tetragonal ordered In₀.₂Al₀.₈Sb in I4̄, (100)-oriented surface, 19.7-Å-thick slab by r²SCAN -> ionization potential 4.92 eV
orthorhombic HfSiC₂ in Pmc2₁, (010)-oriented surface, 6.2-Å-thick slab by HSE06 -> ionization potential 4.37 eV
BaYCuSe3 in P21/m, (010) surface, 4.1 Å film by HISS -> ionization potential 5.87 eV
monoclinic Ca₂ZnNAs in P2₁/m, (100)-oriented surface, 19.0-Å-thick slab by HSE06 -> ionization potential 2.70 eV
Cu2ZrS3, sheet by r2SCAN+D3(BJ) -> ionization potential 5.44 eV
monoclinic Cs₂SrZn₂S₄ in C2/m, (110)-oriented surface, 11.8-Å-thick slab by PBEsol -> ionization potential 4.92 eV
tetragonal Sr₂CuCrO₃S in P4/nmm, (100)-oriented surface, 3.9-Å-thick slab by HSE06 -> ionization potential 2.32 eV
orthorhombic LaCuO₃ in Pbcm, (110)-oriented surface, 7.6-Å-thick slab by r²SCAN -> ionization potential 4.39 eV
orthorhombic ordered Cd₀.₈Zn₀.₂S₀.₂Te₀.₈ in Imm2, (100)-oriented surface, 6.7-Å-thick slab by vdW-DF3-opt1 (remark: doubtful: the cells may differ in a second way, such as a distortion that only some of them made, so their differences needn't come from the stated change) -> ionization potential 5.29 eV
orthorhombic Ca₂ZrO₄ in Pbam, (100)-oriented surface, 5.7-Å-thick slab by HISS -> ionization potential 6.53 eV
orthorhombic CsHg₂GaTe₄ in I222, (001)-oriented surface, 18.9-Å-thick slab by PBEsol+D3(BJ) -> ionization potential 5.29 eV
MgBeSe2 in I-42d, (110) surface, 4.0 Å film by r²SCAN -> ionization potential 6.54 eV